- MoCo in P4/mmm, (001)-plane biaxial strain: -2%: DFT-LDA D(E) averaged from about 0.2 eV below to about 0.2 eV above EF 0.596 states/eV per atom, average Fermi velocity 5.851 10⁵ m/s, elastic strain energy 16.04 meV/atom, half-trace of the in-plane stress tensor (compression negative) -10.99 GPa
- Ba2As in Fm-3m: HSE D(E) averaged from about 0.2 eV below to about 0.2 eV above EF 0.487 states/eV per atom, average Fermi velocity 5.005 10⁵ m/s